Calculated properties

Within r²SCAN, intermetallic CaNiGa₂(110) in Cmcm, No. 63 (11.2 Å film) is found to have a specific surface energy of 1.27 J/m2.

The (11-20) surface of CdHg3ZnTe5 in R3m (9.1 Å film) was studied in r²SCAN+D3(BJ) (remark: doubtful: it includes the strain energy of another functional's geometry), where its specific surface energy equals 0.28 J/m2.

The (010) facet of hafnium titanium vanadium oxide HfTiV₂O₈ in Cmmm, No. 65 (9.9 Å film) was studied in MACE-MPA-0 (machine-learned potential), where its specific surface energy equals 0.56 J/m2.

Within r²SCAN+D3(BJ), the (0001) facet of Sn₂Se₃ (tin sesquiselenide) in R3̄c, No. 167 (9.7 Å film) (remark: doubtful: it includes the strain energy of another functional's geometry) is found to have a specific surface energy of 0.24 J/m2.

The (100) surface of VW8 in I4/mmm (14.1 Å film) was studied in MACE-MPA-0 (machine-learned potential), where its specific surface energy equals 4.17 J/m2.

intermetallic ScHf₂Rh₄Zn(101̄0) in R3̄m, No. 166 (5.2 Å film) was studied in HSE12s (remark: doubtful: it includes the strain energy of another functional's geometry), where its specific surface energy equals 2.02 J/m2.

Within r²SCAN, Li₃BrI₂(010) in Imm2, No. 44 (13.1 Å film) is found to have a specific surface energy of 0.16 J/m2.

The (010) facet of Li₃TaO₄ (lithium orthotantalate) in C2/m, No. 12 (7.6 Å film) was studied in LDA (remark: doubtful: it includes the strain energy of another functional's geometry), where its specific surface energy equals 1.78 J/m2.

Within HSE06, the (112̄0) facet of rubidium potassium iodide RbK₂I₃ in P3̄m1, No. 164 (12.6 Å film) is found to have a specific surface energy of 0.17 J/m2.

Within PBEsol, the (100) facet of calcium aluminum selenide CaAl₂Se₄ in I422, No. 97 (7.4 Å film) is found to have a specific surface energy of 0.18 J/m2.

Within HSE06, intermetallic MnFe₃Co(010) in Cm, No. 8 (3.9 Å film) (remark: doubtful: it includes the strain energy of another functional's geometry) is found to have a specific surface energy of 1.99 J/m2.

Within PBEsol, intermetallic V₅Ga₃(100) in I4̄m2, No. 119 (9.1 Å film) is found to have a specific surface energy of 2.41 J/m2.

Within r²SCAN+SOC, Sc₂S₂Se(100) in Immm, No. 71 (14.9 Å film) (remark: doubtful: it includes the strain energy of another functional's geometry) is found to have a specific surface energy of 1.03 J/m2.

Within LDA, intermetallic Zr₃Co₂Cu₃(101̄0) in P6̄2m, No. 189 (11.3 Å film) (remark: doubtful: it includes the strain energy of another functional's geometry) is found to have a specific surface energy of 2.44 J/m2.

The (100) facet of yttrium tin selenide Y₅SnSe₄ in I4/m, No. 87 (13.7 Å film) was studied in PBEsol, where its specific surface energy equals 0.83 J/m2.

The (110) facet of ZrO₂ (zirconia) in Pca2₁, No. 29 (3.6 Å film) was studied in rigid-ion Morse (force field), where its specific surface energy equals 2.27 J/m2. When ZrO2 (monoclinic, P21/c) is measured, the mean surface energy is 1.9 J/m² (surface enthalpy, derived from experimental data).

Within HSE03, intermetallic NbMo₅(010) in C2/m, No. 12 (4.5 Å film) (remark: doubtful: it includes the strain energy of another functional's geometry) is found to have a specific surface energy of 3.01 J/m2.

The (100) surface of TaB in Cmcm (8.2 Å film) was studied in BEEF-vdW (remark: doubtful: it includes the strain energy of another functional's geometry), where its specific surface energy equals 4.37 J/m2.

intermetallic Ti₂PtNiAl₂(112̄0) in P6̄m2, No. 187 (4.3 Å film) was studied in r²SCAN+rVV10, where its specific surface energy equals 2.17 J/m2.

Within r²SCAN, the (0001) facet of palladium gold tin antimonide Pd₃AuSn₂Sb₆ in R3̄, No. 148 (11.3 Å film) is found to have a specific surface energy of 0.63 J/m2.

Within PBEsol, KO₃I(100) in P2₁/m, No. 11 (8.3 Å film) is found to have a specific surface energy of 0.27 J/m2.

Within PET-OMat-S (machine-learned potential), intermetallic W₂IrRh(100) in I4/mmm, No. 139 (7.7 Å film) is found to have a specific surface energy of 3.13 J/m2.

Within r²SCAN+SOC, intermetallic CaYPt₂(110) in Fm3̄m, No. 225 (7.3 Å film) (remark: doubtful: it includes the strain energy of another functional's geometry) is found to have a specific surface energy of 1.04 J/m2.

Within vdW-DF-C09, intermetallic La₂Ni₂Ga(010) in C2/c, No. 15 (8.2 Å film) (remark: doubtful: it includes the strain energy of another functional's geometry) is found to have a specific surface energy of 1.59 J/m2.

Within PBEsol, Al₂AsSb(112̄0) in P3m1, No. 156 (4.2 Å film) is found to have a specific surface energy of 0.54 J/m2.

Ba₂SeTe(010) in Pmmn, No. 59 (10.2 Å film) was studied in PBEsol, where its specific surface energy equals 0.29 J/m2.

intermetallic Sr₃Ni₃Ga₄(112̄0) in R3m, No. 160 (5.1 Å film) was studied in PET-OMat-S (machine-learned potential), where its specific surface energy equals 0.85 J/m2.

Within LDA, the (111) surface of vacancy-ordered double perovskite Cs2TeCl6 in Fm-3m (18.1 Å film) (remark: doubtful: it includes the strain energy of another functional's geometry) is found to have a specific surface energy of 0.11 J/m2.

intermetallic SrLaAu₃(001) in Cmcm, No. 63 (4.6 Å film) was studied in r²SCAN, where its specific surface energy equals 0.87 J/m2.

Within r²SCAN, the (10-10) surface of Au2Cu in P-62m (13.0 Å film) is found to have a specific surface energy of 1.11 J/m2.

Cu₂SbTe₃(010) in Cc, No. 9 (7.3 Å film) was studied in mBEEF (remark: doubtful: it includes the strain energy of another functional's geometry), where its specific surface energy equals 0.05 J/m2.

The (101̄0) facet of hafnium zinc carbide Hf₂ZnC in P6₃/mmc, No. 194 (14.0 Å film) was studied in PBEsol, where its specific surface energy equals 2.22 J/m2.